Simulation summary

Calculations on neutral scandium on the rhodium site in ScRh3B (scandium rhodium boride) (#221) (relative to the pure elements, supercell of 40 atoms) with PBE yield a defect formation enthalpy ΔH_f of 0.39 eV.
With rev-vdW-DF2, we obtain for neutral antimony on the germanium site (site 1 of 2) in Bi1 Ge2 Sb3 Te8 (#6) (relative to the pure elements, supercell of 28 atoms) a defect formation enthalpy ΔH_f of 0.35 eV.
With r2SCAN+D3(BJ), we obtain for a neutral selenium monovacancy in ordered Sn0.5Ge0.5SSe (#12) (relative to the pure elements, supercell of 36 atoms) a defect formation enthalpy ΔH_f of 1.56 eV.
With PBEsol, we obtain for a neutral germanium monovacancy (site 2 of 9) in ordered Ge0.9Si0.1 (#160) (30-atom supercell, Si-rich conditions) (remark: doubtful) a defect formation enthalpy ΔH_f of 2.36 eV.
With PBEsol, we obtain for neutral sulfur on the selenium site in ordered CdS0.5Se0.5 (#166) (relative to the pure elements, supercell of 28 atoms) a defect formation enthalpy ΔH_f of -0.17 eV.
Calculations on a neutral fluorine interstitial in ordered MoS1.5Se0.5 (#156) (relative to the pure elements, supercell of 24 atoms) with rVV10 (remark: doubtful: it includes the strain energy of another functional's geometry) yield a defect formation enthalpy ΔH_f of -0.46 eV.
Calculations on a neutral titanium monovacancy in Ti-Al compound TiAl2 (#65) (36-atom supercell, Ti-rich conditions) with LAK (remark: doubtful: it includes the strain energy of another functional's geometry) yield a defect formation enthalpy ΔH_f of 2.31 eV.
Calculations on a neutral iodine monovacancy (site 2 of 2) in Br2 Ge3 I4 (#164) (relative to the pure elements, supercell of 36 atoms) with rev-vdW-DF2 yield a defect formation enthalpy ΔH_f of 2.58 eV.
With r²SCAN, we obtain for a neutral Ni vacancy in nickeline (NiAs) (P63/mmc) (32-atom cell, Ni-rich) a defect formation enthalpy ΔH_f of 0.77 eV.
Calculations on a neutral nitrogen monovacancy (site 2 of 3) in C1 N5 Zr6 (#164) (relative to the pure elements, supercell of 36 atoms) with PBEsol yield a defect formation enthalpy ΔH_f of 3.45 eV.
With PET-OMat-S (machine-learned potential), we obtain for a neutral Pb vacancy in PbGeC2 (P-4m2) (32-atom cell, from the pure elements) a defect formation enthalpy ΔH_f of 3.73 eV.
With PBE, we obtain for neutral molybdenum on the tungsten site (site 2 of 2) in NbW2MoS8 (niobium tungsten molybdenum sulfide) (#25) (relative to the pure elements, supercell of 24 atoms) (remark: doubtful: it includes the strain energy of another functional's geometry) a defect formation enthalpy ΔH_f of -0.15 eV.